Computed values

HfCuGeAs (P4/nmm), (001) surface by the study of adsorption in the RPA (on RPBE's orbitals and structures) => energy of CO on one atom less that at its best other site, in the RPA -0.54 eV
Ti7SiO16 (001) surface (Pc) by r2SCAN meta-GGA => surface energy 1.1 J/m²
hafnium zinc germanide HfZnGe2 (P4/nmm), (112) slab by learned potential, on a structure that it relaxed and DFT didn't => adsorption energy of CO by a learned potential, on a structure that it relaxed and DFT didn't -1.17 eV
barium samarium sulfide BaSm2S4 (Pnma), (001) slab by band alignment in G0W0 (on r2SCAN's bands) (remark: about 1.5 eV less on a face of like energy; 4f levels left out) => ionisation energy by G0W0 6.93 eV, electron affinity by G0W0 3.78 eV, margin for making oxygen at pH 7 by G0W0 1.68 eV
barium lanthanum manganese silicide BaLa2Mn6Si6 (I4/mmm) by r2SCAN meta-GGA => bulk modulus 64 GPa
thallium pyrovanadate (Tl4V2O7) (P-3m1), neutral O monovacancy, O-rich by r2SCAN+rVV10 => defect formation energy 4.8 eV
Mn-Ni-Al compound MnNi4Al3 (R-3m) by r2SCAN meta-GGA (remark: the magnetic order is undecided) => largest atomic moment 3.63 μB, magnetisation 0.00 T, size of the spin polarisation at Fermi level 0.00 %, lead of parallel spins over the best other order -4 meV per magnetic atom
hexagonal gadolinium indate by r2SCAN meta-GGA => flatness of the equilibrium shape 1, mean surface energy of the equilibrium shape 1.18 J/m², formation energy of a 5 nm particle -2.646 eV per atom